r2SCAN+rVV10 run on vitreous Si2N2O, reaction Si-N + H2 → Si-H + H-N of one molecule with one Si-N bond, for one typical Si–N bond of length 1.73 Å, Si bound to 1 O and 3 N, departing N bound to 3 Si, Si–N–Si angles of 86° and 119° to this bond (remark: barely checked against measurements; a learned potential made the glass; other bonds change too; probably about 0.2 eV too low, to judge by coupled cluster on molecules; the highest of 3 saddles; the attacked bond doesn't fully break) finished: transition state energy ETS (referenced to the free gas and pristine glass) = 2.78 eV, activation energy relative to the molecule's lowest-energy state next to the bond = 1.88 eV
r2SCAN+rVV10 run on acetone adsorbed on Mo(110), with half a layer of O in threefold hollows (2×1), molecular adsorption, coverage 0.89 nm⁻² finished: Q_Bader(adsorbate), net = 0.00 e, change in work function on adsorption (ΔΦ) = -1.44 eV
transition-state theory on HSE06-D3(BJ)//r2SCAN+rVV10 run on SiOCH model surface of methylated a-SiO2 (2.8 Si-CH3/nm², 1.4 OH/nm²), reaction O-H* + Ru(EtCp)(NC4H4) → O-Ru(EtCp)* + pyrrole (Ru(EtCp)(NC4H4) = (ethylcyclopentadienyl)(pyrrolyl)ruthenium) at a full inhibitor layer of (dimethylamino)trimethylsilane (bound by SiMe3(NMe2) + H* → SiC3H9* + C2H7N; 0.7 per nm²), 1.45 nm² supercell, gas pressure 10 Pa (remark: not checked against measurements; from a constrained structure, not a true saddle; one patch of a glass that a learned potential made; the slab may have a lower form; the true top may be higher; with estimated vibrations) finished: log10 of net reaction events per site per second at 150 °C, disregarding competing reactions = -14.1, log10 of net reaction events per site per second at 250 °C, disregarding competing reactions = -10.7, log10 of net reaction events per site per second at 350 °C, disregarding competing reactions = -8.5
ωB97M-V//ωB97X-D3(BJ) run on reaction SbCl2(g) + e⁻ → SbCl(g) + Cl⁻(g) (remark: not checked against measurements) finished: thermodynamic threshold energy at 0 K = -0.36 eV
PBEsol at r2SCAN's lattice run on wurtzite aluminum nitride in P63mc, carbon substituting for aluminum, charge -1, Cs symmetry, atom: the defect's C, with 3 N and 2 Al as neighbours finished: highest local vibrational mode (LVM) frequency with only this atom allowed to move = 674 cm⁻¹
r2SCAN run on wurtzite AlN with Mg on 12.5% of the cation sites and Hf on 12.5% of the cation sites, stress-free, one quasi-random Al36Mg6Hf6N48 cell (remark: the same calculation in r2SCAN+rVV10 missed its lab check) finished: ion-clamped dielectric constant perpendicular to c = 4.60, high-frequency dielectric constant parallel to the c axis = 4.88
LAK ΔSCF on r2SCAN geometries run on amorphous ternary oxide containing indium and zinc in a mole ratio of 1 to 3, Zn atom (neighbours O at 1.96, 2.01 and 2.03 Å; H at 1.67 Å; nearest metal Zn at 2.83 Å; 1.67 Å from the defect) at an O vacancy holding one H (charge +1; as H on metal; the missing O was bonded to 1 In and 3 Zn; nearest metals Zn at 1.9 Å, Zn at 1.9 Å, Zn at 2.5 Å, In at 2.7 Å and In at 3.3 Å) (remark: not checked against measurements; a learned potential made the glass; the structure isn't a minimum in HSE06; without the cell's charged background, about 0.2 eV higher per unit of positive charge) finished: XPS chemical shift ΔEb of the Zn 2p level relative to its mean in the defect-free film = 0.41 eV
HSE06 + Boltzmann transport with a constant relaxation time run on L12 TiPt3 in Pm-3m, r2SCAN structure (remark: the same calculation in r2SCAN missed its lab check on Hall coefficients for a constant mean free path; the mean Hall coefficient's sign depends on the scattering that is assumed; may not be converged) finished: normal Hall coefficient at 295 K (low field, negative for n-type conduction) = 9.51 ×10⁻¹⁰ m³/C
rev-vdW-DF2 run on the reaction Pt(CH3)(cod)* → Pt(cod)* + CH3* on Si-terminated PtSi(011) (axes b < a < c), cod: 1,5-cyclooctadiene (remark: this method missed its lab check) finished: forward barrier Ea,fwd, referenced to the adsorbed reactant = 0.36 eV
scalar-relativistic ωB97M-V run on an isolated pair of neutral Na and Ca atoms, lowest electronic state found, classical scattering by the repulsive part of the potential, by centre-of-mass energy (remark: not checked against measurements) finished: transport cross section at 100 eV = 2.96 Å², transport cross section at 300 eV = 1.50 Å², transport cross section at 1000 eV = 0.689 Å², transport cross section at 3000 eV = 0.285 Å²
ωB97X-D3(BJ) run on gaseous CuH(hfac), name: (hexafluoroacetylacetonato)hydridocopper finished: Cu–H interatomic distance (central atom to ligand) = 1.488 Å, length of the shortest bond between central Cu and ligand O = 1.917 Å, longest centre–ligand distance r_max(Cu–O) = 1.955 Å, smallest H–Cu–O bond angle = 101 °, maximum H-Cu-O angle = 164 °, θ_O-Cu-O = 95 °
HSE06-D3(BJ)//r2SCAN+rVV10 run on clean Si(001)-2×1, with its top layer of As, reaction As4(g) → As4* (adsorption of a growth species), 2.36 nm² cell (remark: not checked against measurements) finished: adsorption energy (negative values indicate binding) = -0.91 eV
LDA run on polar o-ZrO2 with 6.25% of the cations replaced by Al and 1.56% of the O sites left vacant as compensation, (001)-oriented film at 0% biaxial strain, single Zr30Al2O63 special quasirandom structure (remark: not checked against measurements) finished: direction-averaged clamped-strain static permittivity = 28.3, out-of-plane static dielectric constant at fixed strain = 35.9, mean optical dielectric constant = 5.37, static dielectric constant for E ∥ a (long axis), clamped cell = 21.4, clamped static relative permittivity along b = 27.7, static dielectric constant along the polar c axis at fixed strain = 35.9
HSE06 + Boltzmann transport with a constant relaxation time run on Lu3Ni8Al in P63/mmc, geometry optimized at the r²SCAN level (remark: the same calculation in r2SCAN missed its lab check on Hall coefficients for a constant mean free path) finished: low-field Hall coefficient R0 for H ∥ a at T = 295 K = -1.92 ×10⁻¹⁰ m³/C, ordinary Hall coefficient R0 in the low-field limit (T = 295 K, H ∥ c, negative for electrons) = 3.97 ×10⁻¹⁰ m³/C, ordinary ⟨RH⟩ (295 K, B → 0, orientation average) = 0.042 ×10⁻¹⁰ m³/C
PBEsol run on Ta in Im-3m, in tension along [111], other stresses relaxed finished: true stress at 1% elongation = 2.07 GPa, true stress at 2.5% elongation = 4.95 GPa, true stress at 5% elongation = 8.99 GPa, true stress at 7.5% elongation = 11.4 GPa, true stress at 8.1% elongation = 11.5 GPa, true stress at 8.8% elongation = 11.6 GPa
r2SCAN with HSE06 band edges run on monoclinic HfO2 in P21/c, Ba on Hf's site, with the pure elements as reservoirs (remark: not converged with the cell's size; not checked against measurements) finished: defect formation energy at mid-gap = 6.66 eV, defect charge state q (EF at midgap) = -2 e
HSE06 run on V_O with 2 La replacing 2 adjacent Hf near the a-HfO2/a-InGaZn4O7 interface, 0.2 Å into the a-HfO2 from interface 1 (remark: one site in one model; this method missed its lab check) finished: (+2/0) charge transition level above the a-InGaZn4O7 VBM = 1.69 eV
RPBE ΔSCF on r2SCAN+rVV10 geometries run on uncovered (110) face of tungsten, surface W atom (bonded to 10 W, and to C and Ru of the adsorbate; level with the adsorbate-free surface's top heavy atom) beside intact adsorbed RuCp2, surface coverage 0.88 nm⁻² (remark: its lab check passed, but had no case like this; partly dissociated, with a bond stretched by over 18%) finished: binding energy Eb of the tungsten 4f7/2 level with respect to the Fermi energy after calibration to one experimental line = 31.33 eV, W 4f7/2 binding energy shift relative to the substrate peak = -0.06 eV
PBE0-D3(BJ)//ωB97X-D3(BJ) run on the gas-phase dissociative electron attachment e⁻ + MoCl5(AsH3) → MoCl4(AsH3) + Cl⁻ (remark: not checked against measurements) finished: thermodynamic threshold energy at 0 K = -1.71 eV
ωB97M-V//ωB97X-D3(BJ) run on gas-phase dissociation Ta(NtBu)(OH)3⁺ → Ta(NtBu)(OH)2 + OH⁺ (remark: not checked against measurements) finished: energy of dissociation at 0 K = 10.33 eV
r2SCAN+rVV10 run on α-AlF3(01-12) with one added AlF3 unit, reaction Al* + 3 F* + PMe3(g) → AlF3(PMe3)(g) at the added Al atom (originally bonded to 5 F), 1.92 nm² cell (remark: not checked against measurements) finished: total reaction energy per atom removed = 1.83 eV
r2SCAN-D4/SMD//B3LYP-D4 run on Si(CH3)3(OSiF3) + H3PO4 reaction leading to Si(OH)(CH3)3 + SiF3(OP(O)(OH)2) in an aqueous medium, 1 M in pure H2O, no dissociation, no explicit solvent waters (remark: checked against only a few measurements) finished: free energy of reaction ΔGr (T = 25 °C) = 36.0 kJ mol⁻¹
r2SCAN+rVV10 with PBEsol's Born charges and ε∞ run on Sr3Hf2O7 in Cmc21 (remark: not checked against measurements) finished: static dielectric constant ε0 (at 0 K) = 23.9
r2SCAN+rVV10//rev-vdW-DF2 run on SiHCl3(a) → SiCl3(a) + H(a) on the Rh(111) facet (remark: not checked against measurements; the slab's lower magnetic state isn't used) finished: ΔrE for separately adsorbed species = -1.97 eV